We ran PBEsol on CrCo4Ga3 (space group P4/mmm) and found that its electronic density of states near the Fermi level (within about 0.2 eV) is 0.666 states/eV per atom, its spin polarization P close to the Fermi level is 61.42 %, its highest spin magnetic moment among all atomic sites is 1.490 Bohr magnetons, its MCA energy (positive for easy-axis anisotropy) is 0.030 meV atom⁻¹, its E$_{MCA}$/V (easy axis positive) is 0.423 MJ/m³ and its orbital magnetic moment μ$_{L}$ of the most magnetic species is 0.003 Bohr magnetons. We ran HISS on intermetallic W$_{3}$Co$_{2}$Al$_{3}$ (space group P$\bar{6}$2m) (ε$_{biax}$ = -1.2% in the (11$\bar{2}$0) plane) and found that its electronic density of states near the Fermi level (within about 0.2 eV) is 0.360 states/eV per atom, its energy relative to the unstrained structure is 3.725 meV atom⁻¹ and its ⟨σ$_{∥}$⟩ (tension positive) is -3.729 GPa. We ran LDA on FeCo2Ga (space group Fm-3m) (at 6 GPa) and found that its electronic density of states near the Fermi level (within about 0.2 eV) is 0.524 states/eV per atom, its average Fermi velocity is 3.691 10⁵ m/s, its spin polarization P close to the Fermi level is -15.87 % and its highest spin magnetic moment among all atomic sites is 2.563 Bohr magnetons. We ran PBEsol on UPtGa5 (space group P4/mmm) (remark: not the ground state) and found that its electronic density of states near the Fermi level (within about 0.2 eV) is 0.909 states/eV per atom and its spin polarization P close to the Fermi level is 57.56 %.